First-principles data

With r2SCAN, we obtain for Al9La3Ge2 (#71) a volume per atom of 21.1 Å3/atom.